DFT results

Be2F3I (Cm, no. 8), +1.5% uniaxial strain along [010] / PET-OMAD-S+D3(BJ) (machine-learned potential) / E_strain 1.279 meV atom⁻¹ / longitudinal stress in uniaxial tension (+) or compression (−) 1.506 GPa
SrZrO3 (Pnma), +3% biaxial strain in the (100) plane, other dimensions held / rigid-ion Morse (force field) / E_strain 26.00 meV atom⁻¹ / avg. in-plane stress (+ = tension) 9.179 GPa
ordered InAs0.875Sb0.125 (P-4m2, no. 115), +1.2% biaxial strain in the (001) plane / hybrid DFT (HSE06) (remark: doubtful: the k-mesh, or the interpolation on it, may be too coarse) / E_strain 2.860 meV atom⁻¹ / avg. in-plane stress (+ = tension) 1.186 GPa
AgCuIn2S4 (I-42m, no. 121), +2.25% shear strain between [001] and [110] / DFT (PBEsol) / E_strain 1.029 meV atom⁻¹ / τ 0.657 GPa
Rb2N2F (C2/m), +2.4% shear strain between [001] and [010] / PET-MAD-S 1.6 (machine-learned potential) / E_strain 0.560 meV atom⁻¹ / τ 0.315 GPa
cubic silver orthophosphate, +2.25% biaxial strain in the (001) plane / MACE-MPA-0+D3(BJ) (machine-learned potential) / E_strain 3.694 meV atom⁻¹ / avg. in-plane stress (+ = tension) 1.912 GPa
dibarium trisilicate (P2_1, no. 4), +0.75% biaxial strain in the (001) plane / PET-OMAD-S (machine-learned potential) / E_strain 0.525 meV atom⁻¹ / avg. in-plane stress (+ = tension) 0.710 GPa
In4Ga2Te3Se3 (P3m1, no. 156), +2.4% biaxial strain in the (0001) plane, other dimensions held / PET-MAD-S 1.6+D3(BJ) (machine-learned potential) / E_strain 9.163 meV atom⁻¹ / avg. in-plane stress (+ = tension) 1.901 GPa
Pb3CdSe2Te2 (R-3m, no. 166), -0.75% biaxial strain in the (11-20) plane / GFN1-xTB (tight binding) / E_strain 0.952 meV atom⁻¹ / avg. in-plane stress (+ = tension) -0.744 GPa
chalcopyrite cadmium germanium arsenide, -2.4% biaxial strain in the (100) plane / PET-OMat-S (machine-learned potential) / E_strain 7.236 meV atom⁻¹ / avg. in-plane stress (+ = tension) -1.904 GPa
CuAu-ordered GaP0.5As0.5, +1% biaxial strain in the (001) plane / DFT (LDA) / E_strain 1.722 meV atom⁻¹ / avg. in-plane stress (+ = tension) 1.285 GPa
Nb3TeI7 (P3m1, no. 156), +0.8% uniaxial strain along [11-20] / r2SCAN+D3(BJ) / E_strain 0.457 meV atom⁻¹ / longitudinal stress in uniaxial tension (+) or compression (−) 0.625 GPa
In2Ti2O7 (C2/m, no. 12), -1% biaxial strain in the (001) plane / DFT (PBEsol) / E_strain 1.939 meV atom⁻¹ / avg. in-plane stress (+ = tension) -2.091 GPa
CeFeSi (P4/nmm, no. 129), +2.25% biaxial strain in the (001) plane, other dimensions held / PET-OMat-S (machine-learned potential) / E_strain 12.18 meV atom⁻¹ / avg. in-plane stress (+ = tension) 4.527 GPa
rock-salt CdS (Fm-3m), -3% biaxial strain in the (110) plane / DFT (PBEsol) / E_strain 16.39 meV atom⁻¹ / avg. in-plane stress (+ = tension) -4.487 GPa
TaWMo3 (Cm), -2.4% biaxial strain in the (001) plane / MACE-MPA-0 (machine-learned potential) / E_strain 25.75 meV atom⁻¹ / avg. in-plane stress (+ = tension) -11.01 GPa
ordered Sn0.5Ge0.5O2 (Cmmm, no. 65), -2.4% biaxial strain in the (100) plane / rigid-ion Morse (force field) / E_strain 19.54 meV atom⁻¹ / avg. in-plane stress (+ = tension) -12.81 GPa
ordered In0.75Al0.25P0.75As0.25 (Cm, no. 8), +1.2% biaxial strain in the (010) plane / CHGNet 0.3.0+D3(BJ) (machine-learned potential) / E_strain 0.800 meV atom⁻¹ / avg. in-plane stress (+ = tension) 0.436 GPa
TaNiGa (Cmcm), -3% biaxial strain in the (010) plane / MACE-MPA-0 (machine-learned potential) / E_strain 15.55 meV atom⁻¹ / avg. in-plane stress (+ = tension) -6.129 GPa
Na2SrBe2F8 (R-3m, no. 166), +1.2% shear strain between [11-20] and [1-100] / DFT (r2SCAN) / E_strain -6.755 meV atom⁻¹ / τ 0.196 GPa
mercury(I) iodide (I4/mmm, no. 139), -3% biaxial strain in the (001) plane / r2SCAN+D3(BJ) / E_strain 6.434 meV atom⁻¹ / avg. in-plane stress (+ = tension) -1.012 GPa
Hf6CrSn2 (P-62m, no. 189), +3.6% biaxial strain in the (10-10) plane / MACE-MPA-0 (machine-learned potential) / E_strain 24.61 meV atom⁻¹ / avg. in-plane stress (+ = tension) 5.009 GPa
RbCdSbCl6 (P312, no. 149), +2.4% biaxial strain in the (0001) plane / MACE-MPA-0 (machine-learned potential) / E_strain 3.524 meV atom⁻¹ / avg. in-plane stress (+ = tension) 0.694 GPa
Nb2V3Fe (R-3m, no. 166), +1.6% biaxial strain in the (0001) plane / SevenNet-0 (machine-learned potential) / E_strain 4.799 meV atom⁻¹ / avg. in-plane stress (+ = tension) 3.305 GPa